First-principles data

r2SCAN meta-GGA run on Zn4Rh5Ni (space group P4/mmm, tetragonal) finished: calculated VBM–CBM gap = 0.00 eV
HSE06 hybrid DFT run on ZrPdF6 (space group R-3, rhombohedral) finished: calculated VBM–CBM gap = 4.37 eV